Simulation summary

monoclinic YSc₂Al₃N₆ (space group Cm) / LDA / calculated smallest direct gap: 1.204 eV